Computed values

B substituting for N (4-fold site) in Nb4N5 in I4/m (1 in 20) was studied in HSE, where its substitution energy equals 2.88 eV.

Within GGA-PBEsol, Ti3Te5 in P-1 is found to have a density of states within about 0.4 eV of the Fermi level of 0.657 states/eV per atom.

The (1 0 0) surface plane of β-tungsten monoboride in Cmcm (6.3 Å thin film) was studied in GGA-PBEsol, where its work function equals 4.85 eV.

Within PBEsol+D3(BJ), Se_I (site 3 of 3) in CuInBrI3 in P1 (substitution level 1/15) is found to have a net spin moment of the cell of 0.999 μB and a largest spin moment on one atom of 0.223 μB.

The (11-20) surface of LaNiO3 in R-3c (10.8 Å film) was studied in PET-OMat-S (machine-learned potential), where its surface energy equals 0.98 J/m².

S_As (site 1 of 4) in CdIn4As4Se in R3m (substitution level 1/16) was studied in r2SCAN+rVV10 (remark: doubtful), where its substitution energy equals -0.29 eV.

Within HSE03, the (0 1 0) surface plane of La2PtSi2 (lanthanum platinum silicide) in C2/m (8.6 Å thin film) is found to have a density of states within about 0.2 eV of the Fermi level of 0.566 states/eV per atom.

The (1 1 1) surface plane of L12 Pt3In in Pm-3m (11.5 Å thin film) was studied in r2SCAN+D3(BJ)+SOC, where its computed band gap equals 0.00 eV. Experiment gives bulk Pt3In (Cu3Au type, Pm-3m) a band gap of 0 eV (a metal, no gap).